First-principles data

At the HSE06 hybrid DFT level, Cs$_{2}$Po$_{5}$ in C2/m (remark: doubtful: it includes the strain energy of another functional's geometry) shows a formation energy from the elements of -0.58 eV per atom. According to HSE06 hybrid DFT, the (110) surface of FeZn in P4/mmm (8.9 Å film) has a calculated band-gap energy of 0.00 eV. At the r2SCAN meta-GGA level, Pb on the Nb site (PbNb) in ζ-niobium pentoxide (1 in every 8 substituted) shows a lattice parameter a of 12.95 angstrom, a lattice parameter b of 4.945 angstrom, a c lattice constant of 5.610 angstrom, an average of the 6 shortest interatomic distances from the doping site of 2.149 angstrom and a change in cell volume per atom of 3.066 %. According to r²SCAN+SOC, TiTa5W6 in Immm has a formation energy from the elements of -0.05 eV per atom. Measurements on SiO2 (amorphous) find an ionisation energy of 9.4 eV. According to r²SCAN+D3(BJ)-ATM, the (001) silica surface in P2$_{1}$/c (12.3 Å thick film) has an ionization energy of 8.63 eV. According to DFT-LDA, the (11$\bar{2}$0) Fe$_{2}$CoNi surface in R3m (7.4 Å thick film) (remark: doubtful: it includes the strain energy of another functional's geometry) has a specific surface energy of 3.30 J/m2. At the r2SCAN meta-GGA level, Ta$_{3}$WCo$_{8}$ in P3m1 shows a lattice parameter a of 4.690 angstrom and a c lattice constant of 7.669 angstrom. According to HSE06 hybrid DFT, the neutral In vacancy (VIn) in Ca$_{4}$InSb in P4/mmm (24-atom supercell, elemental reference states) (remark: doubtful: it includes the strain energy of another functional's geometry) has a defect formation enthalpy ΔH$_{f}$ of 2.72 eV. At the HSE06 hybrid DFT level, a (001) film of Ni$_{3}$GeSi$_{2}$ (~8 Å slab cut parallel to {101} of the tetragonal parent structure, with Co occupying the outermost Ni sites) shows an average DOS within approximately ±0.2 eV of the Fermi level of 0.313 states/eV per atom, a spin polarization near E$_{F}$ of 10.11 % and a largest local magnetic moment (spin contribution) of 1.766 Bohr magnetons. At the DFT-LDA level, Pt$_{7}$Cu in Fm$\bar{3}$m shows an average DOS within approximately ±0.4 eV of the Fermi level of 1.182 states/eV per atom. According to HSE06 hybrid DFT, VMo$_{2}$ in Cmcm has an average DOS within approximately ±0.2 eV of the Fermi level of 0.425 states/eV per atom. At the r²SCAN+SOC level, the (11$\bar{2}$0) BaPtZn surface in P6$_{3}$/mmc (6.6 Å thick film) (remark: doubtful: it includes the strain energy of another functional's geometry) shows a specific surface energy of 0.78 J/m2. At the HSE06 hybrid DFT level, monoclinic Tl2RuCl2Br4 in C2/m shows a total magnetic moment per atom of 0.22 μB/atom. At the vdW-DF3-opt2 level, the (11$\bar{2}$0) BaTlSb surface in P6$_{3}$mc (9.7 Å thick film) shows a calculated lowest direct bandgap of 0.828 eV. According to r2SCAN meta-GGA, CsEuF3 in Pm-3m has an average DOS within approximately ±0.4 eV of the Fermi level of 1.491 states/eV per atom, a spin polarization near E$_{F}$ of 98.94 % and a largest local magnetic moment (spin contribution) of 6.579 Bohr magnetons. According to r2SCAN meta-GGA, the (110) ordered Sr$_{0.5}$Ca$_{2.5}$Mg$_{2}$ surface in P4/mmm (11.1 Å thick film) has a mean nearest-neighbour (NN) spacing of 3.416 angstrom, a film thickness (nucleus to nucleus) of 8.966 angstrom and a shortest interatomic distance of 3.323 angstrom. At the r2SCAN meta-GGA level, Li$_{2}$ZnSi in P$\bar{3}$m1 shows a lattice parameter a of 4.184 angstrom and a c lattice constant of 8.233 angstrom. According to HSE06 hybrid DFT, the (010) HgZn$_{2}$Te$_{3}$ surface in Imm2 (13.2 Å thick film) has an electron affinity of 3.71 eV. According to DFT (PBEsol), a neutral Ru-on-Ir antisite defect (RuIr) in WMoRu$_{4}$Ir$_{2}$ in Amm2 (32-atom supercell, elemental reference states) has a defect formation enthalpy ΔH$_{f}$ of 0.58 eV. According to r2SCAN meta-GGA, Hf2C in R-3m has a lattice parameter a of 3.282 angstrom, a c lattice constant of 15.70 angstrom, a density of 12.55 g/cm^3, a mean nearest-neighbour (NN) spacing of 2.262 angstrom and a shortest interatomic distance of 2.262 angstrom. At the HSEsol level, SrCaAg$_{4}$Ge$_{2}$S$_{8}$ in P222 shows a median optical excitation energy of 6.351 eV. At the r²SCAN+D3(BJ) level, a neutral Se vacancy (site 1 of 2) in InGa3Te2Se2 in R3m (32-atom cell) shows a mean outward relaxation of the nearest neighbours around the defect of 0.770 angstrom and a maximum host-atom displacement of 0.787 angstrom. According to DFT (PBEsol), a (110) film of Sc$_{2}$PtPd (about 9 Å thick, with nickel in place of the outermost palladium) has a work function of 3.59 eV. According to HSE06 hybrid DFT, the (010) Sn$_{6}$SSe$_{5}$ surface in C2/m (6.3 Å thick film) has a calculated band-gap energy of 0.00 eV.